First-principles data

Crystal; Space group; Case; measured; Theory; Remark; Result
Ba6Hf4Nb4O19; I4/mmm, #139; -; -; r2SCAN; -; magnetization M 0.00 Bohr magnetons per atom
U2SbN2; I4/mmm, #139; -; -; r2SCAN; -; "max. atomic moment 1.37 Bohr magnetons; magnetization 0.37 T; abs((N_↑ − N_↓)/(N_↑ + N_↓)) at E_F 98 %; energy of the lowest non-ferromagnetic order relative to the ferromagnetic state 29 meV per magnetic atom"
Sr3Cu2F12; Ia-3d, #230; -; -; r2SCAN; -; "D_calc 4.01 g/cm^3; decomposition energy ΔE_d (compound minus competing phases) 19 meV/atom; cohesive energy per atom 4.40 eV per atom"
Ca4SiTe2; I-42d, #122; -; -; r2SCAN+rVV10; -; K_0 41 GPa
In3N2; P3m1, #156; -; -; r2SCAN+rVV10; -; formation energy per atom -0.07 eV per atom
Ba3Y2O6; I4/mmm, #139; -; -; r2SCAN; -; magnetization M 0.00 Bohr magnetons per atom
Cu5Zr12N18; P-62m, #189; (11-20) surface plane; -; r2SCAN; -; E_surf 1.47 J/m²
ordered Ga0.5Al0.5Sb; I-42d, #122; -; -; r2SCAN; -; calculated minimum direct energy gap 1.19 eV
InGa3Se5; P3m1, #156; (01-13) surface plane; -; r2SCAN+rVV10; may be polar; E_surf 0.59 J/m²
TeO2; I41/a, #88; -; -; PBEsol; -; magnetization M 0.00 Bohr magnetons per atom
ordered Hf0.5Ti0.5O2; I41/amd, #141; neutral oxygen vacancy defect (Vac(O)); -; r2SCAN; -; change in total cell magnetization due to one vacancy 0.00 Bohr magnetons
Ba5PtSe4; I4/m; -; -; r2SCAN+rVV10; -; formation energy per atom -2.05 eV per atom
Nd2Ti2O7; Fd-3m; (110) surface; -; r2SCAN; -; E_surf 1.13 J/m²
Al3O4F; Cmcm; Si on Al's site; -; the study of a defect in HSE06 (with r2SCAN's lattice and size correction); -; "HSE06 donor ionization energy 1.90 eV; defect acceptor charge transition level (CTL) relative to E_V from the HSE06 hybrid functional 4.94 eV; deepest defect level from the nearest band edge (HSE06) 1.90 eV"
Lu3YS6; Fdd2, #43; -; -; r2SCAN; -; cell volume per atom 24.5 Å³ per atom
Li2MgGa4Se8; P-4; -; -; r2SCAN+rVV10; -; formation energy per atom -0.96 eV per atom
Li2Ag4Be3Ge3S12; Pc; -; -; HSE06; -; "calculated minimum direct energy gap 3.14 eV; calculated band gap with SOC 3.13 eV; D_calc 3.81 g/cm^3; decomposition energy ΔE_d (compound minus competing phases) 4 meV/atom"
YZn12; I4/mmm, #139; -; -; r2SCAN; -; "D_calc 7.40 g/cm^3; decomposition energy ΔE_d (compound minus competing phases) 0 meV/atom; cohesive energy per atom 1.89 eV per atom; DOS at E_F 0.18 per eV per atom"
LiCu2Cd4Ga3Se10; C2, #5; indium on the cadmium site (In(Cd)); -; derived from HSE06, and from a hydrogen-like model (on r2SCAN's band mass), and from the study of a defect (r2SCAN, against HSE06's band edges); -; formation energy of the ionized donor at the CBM 0.12 eV
Sc5As4Te; Immm; -; -; r2SCAN; -; "D_calc 5.04 g/cm^3; decomposition energy ΔE_d (compound minus competing phases) 31 meV/atom; cohesive energy per atom 4.94 eV per atom; DOS at E_F 0.21 per eV per atom"
CaHg2ZnTe4; I-42m, #121; -; -; r2SCAN+rVV10; -; formation energy per atom -0.58 eV per atom
KTlBa5Nb8O26; P4/mmm, #123; -; -; r2SCAN; -; formation energy per atom -2.97 eV per atom
CaY2Se4; I-42d, #122; -; CaY2Se4 (Yb3Se4 type): density = 4.47 g/cm³ (X-ray); r2SCAN+rVV10; -; "D_calc 5.34 g/cm^3; decomposition energy ΔE_d (compound minus competing phases) 34 meV/atom; cohesive energy per atom 5.30 eV per atom"
Cd4ZnO5; Cmc21; -; -; r2SCAN+rVV10; -; magnetization M 0.00 Bohr magnetons per atom